DFT results

| crystal | space group | functional | remark | calculated minimum direct band gap [eV] |
|---|---|---|---|---|
| BiSb | R3m | r2SCAN | doubtful: the gap is so narrow that the bands may be crossed or inverted | 0.491 |
| RhPSe | P213 | HSE06 | - | 2.136 |